Formula; Space group; Case; Theory; Result
(110) Zr2NbAu surface; P4/mmm, No. 123; 4.8 Å thick; PBEsol+DMFT; "largest persistent d-electron local moment in the paramagnet 0.236 μB; maximum instantaneous local moment of a d shell 1.791 μB; quasiparticle mass enhancement 1.071"
(001) MgFeF4 surface; C2/c, No. 15; 3.6 Å thick; PBEsol+DMFT; "largest persistent d-electron local moment in the paramagnet 3.924 μB; maximum instantaneous local moment of a d shell 3.933 μB"
SrLa3Ti4O12; Pmm2; Cl substituting for O (site 2 of 6), 1 in 24; PBEsol+DMFT; "largest persistent d-electron local moment in the paramagnet 0.542 μB; maximum instantaneous local moment of a d shell 1.401 μB"
Ca3Mg3Ni4O12; Cmmm, No. 65; -; PBEsol+DMFT; "largest persistent d-electron local moment in the paramagnet 1.046 μB; maximum instantaneous local moment of a d shell 1.440 μB"
V2O5 (vanadia); Cc, No. 9; -; PBEsol+DMFT; "largest persistent d-electron local moment in the paramagnet 0.000 μB; maximum instantaneous local moment of a d shell 1.466 μB"
FePtCuNi2; Pm, No. 6; -; PBEsol+DMFT; "largest persistent d-electron local moment in the paramagnet 2.410 μB; maximum instantaneous local moment of a d shell 2.687 μB"
SrRhPF; P4/nmm, No. 129; antimony atom occupying a phosphorus lattice site, 1 out of 8; PBEsol+DMFT; "largest persistent d-electron local moment in the paramagnet 0.119 μB; maximum instantaneous local moment of a d shell 1.150 μB"
MgV2O4; I4_1/amd, No. 141; cadmium atom occupying a vanadium lattice site, 1 out of 8; PBEsol+DMFT; "largest persistent d-electron local moment in the paramagnet 1.842 μB; maximum instantaneous local moment of a d shell 2.103 μB"
Ni4Ag5; I4/mmm, No. 139; -; PBEsol+DMFT; "largest persistent d-electron local moment in the paramagnet 0.405 μB; maximum instantaneous local moment of a d shell 1.014 μB; quasiparticle mass enhancement 2.718"
CrPt6Au; P4/mmm; neutral Cr-on-Pt antisite (next to 4 Cr and 8 Pt), 32-atom cell; PBEsol+DMFT; "largest persistent d-electron local moment in the paramagnet 3.162 μB; maximum instantaneous local moment of a d shell 3.483 μB"
gamma′-trinickel aluminide; -; -; PBEsol+DMFT; "largest persistent d-electron local moment in the paramagnet 0.146 μB; maximum instantaneous local moment of a d shell 0.998 μB"
Ti4C3O; R-3m, No. 166; -; PBEsol+DMFT; "largest persistent d-electron local moment in the paramagnet 0.090 μB; maximum instantaneous local moment of a d shell 1.514 μB; quasiparticle mass enhancement 1.138"
Cr5Al; Cmmm, No. 65; -; PBEsol+DMFT; "largest persistent d-electron local moment in the paramagnet 0.702 μB; maximum instantaneous local moment of a d shell 2.103 μB; quasiparticle mass enhancement 1.561"
Mo3VS6Se2; Pm, No. 6; -; PBEsol+DMFT; "largest persistent d-electron local moment in the paramagnet 0.274 μB; maximum instantaneous local moment of a d shell 1.802 μB"
filled skutterudite BaFe4Sb12; -; chromium atom occupying an iron lattice site, 1 out of 8; PBEsol+DMFT; "largest persistent d-electron local moment in the paramagnet 3.168 μB; maximum instantaneous local moment of a d shell 3.417 μB"
Ca2MnO4 (dicalcium manganate); -; (010) film, with a thickness of about 14 Å, orientation given in the ordered crystal's own axes; PBEsol+DMFT; "largest persistent d-electron local moment in the paramagnet 3.012 μB; maximum instantaneous local moment of a d shell 3.206 μB"